{"compound": "willemite-II Si3N4", "space_group": "I-43d", "system": "neutral N monovacancy (V(N)), 28-atom cell, Si-rich", "method": "PW91", "remark": "doubtful: it includes the strain energy of another functional's geometry", "ΔEf [eV]": 3.41}
{"compound": "cubic In", "space_group": "I-43m", "system": "substitutional Pb atom (Pb(In)) (site 1 of 4), 1 in 29", "method": "DFT (LDA)", "remark": "doubtful: it includes the strain energy of another functional's geometry", "substitution energy E_sub [eV]": -0.03}
{"compound": "monoclinic VF4", "space_group": "P2_1/c", "system": "two-dimensional (2D) nanosheet, 2 layers", "method": "PBE+D3(BJ)", "maximum local spin moment [Bohr magnetons]": 0.977}
{"compound": "monoclinic NiCo2RuSi8", "space_group": "Cm", "method": "DFT-PBEsol", "atomic volume [A^3/atom]": 13.2}